Computed values

1. alpha-Y2NCl3, neutral Cl vacancy (8-fold site), 24-atom cell: LDA calculated highest occupied to lowest unoccupied eigenvalue gap 0.000 eV
2. LiInSe2 in No. 166, (11-20)-oriented surface, 11.7 Å film: optB88-vdW (remark: doubtful: it includes the strain energy of another functional's geometry) surface energy γ 0.57 J m⁻²